Simulation summary

Pca2_1 Hf0.5Zr0.5O2 (001) slab in vacuum (6 cation layers), polar axis c, Hf and Zr in alternate planes, at -1.5% biaxial strain, with 1 × (OH⁻ added on the positive face and H⁺ added on the negative face) per 26 Å² cell by PBEsol on r2SCAN+rVV10 geometries (remark: not checked against measurements) => surface energy γ (mean of both faces, relative to the equally strained crystal and free H2O at 0 K) 1.20 J/m^2, energy relative to the bulk monoclinic (P21/c) phase without strain and free H2O at 0 K 395.4 meV per cation, parent-crystal energy at the film's strain, referenced to the bulk monoclinic P21/c phase at zero strain 74.9 meV per cation
m-HfO2 (111) slab in vacuum (P21/c, 5 cation layers), after adsorption of 1 HF per 49 Å² on each of the two surfaces by r2SCAN+rVV10 (remark: not checked against measurements) => surface energy γ (mean of both faces, relative to the crystal and free HF at 0 K) 0.93 J/m^2, E − E_ref (ref.: bulk monoclinic P21/c with isolated HF at 0 K) 282.9 meV per cation, adsorption energy per HF relative to the bare film (negative if favorable) -2.417 eV
t-ZrO2 (112) slab in vacuum (P42/nmc, 8 cation layers), indexed with a = 3.6 Å, b = 3.6 Å, c = 5.2 Å, (2×1) surface cell, unpassivated by r2SCAN on r2SCAN+rVV10 geometries (remark: not checked against measurements; it may have no barrier to the lower form; only metastable) => surface energy γ (mean of both faces) 1.66 J/m^2, relative energy with the bulk monoclinic (P21/c) phase set to zero 557.7 meV per cation, size of the vacuum-level shift from one face to the other 0.00 eV
unsupported 8-cation-layer slab model of the (01-12) surface of α-Al2O3 (corundum, R-3c), orientation given for a 4.8 × 4.8 × 13.0 Å bulk cell, excess oxygen bound as peroxide, 1 O per 24 Å² cell on each surface by r2SCAN+rVV10 (remark: not checked against measurements) => surface energy γ (mean of both faces, relative to the crystal and free O2 at 0 K) 2.89 J/m^2, relative energy (bulk R-3c corundum plus free O2 at 0 K taken as zero) 548.1 meV per cation, ΔE per O added as peroxide (from bare film + O2, ΔE < 0 favourable) 1.066 eV, size of the vacuum-level shift from one face to the other 0.01 eV, change in ionization potential relative to the bare film (from the bulk VBM, averaged over both surfaces) 1.47 eV